Calculated properties

1. gas-phase ion-pair formation e⁻ + AlH2(NMe2) → AlH2⁻ + NMe2⁺ (rearranged) + e⁻: CCSD(T)//ωB97X-D3(BJ) (remark: not checked against measurements) thermochemical threshold Eth(0 K) 8.75 eV
2. the gas-phase dissociative electron attachment e⁻ + Ti(CH2Ph)Cl3 → Ti(CH2Ph)Cl2 + Cl⁻: r2SCAN-D4//ωB97X-D3(BJ) (remark: not checked against measurements) thermochemical threshold Eth(0 K) 0.55 eV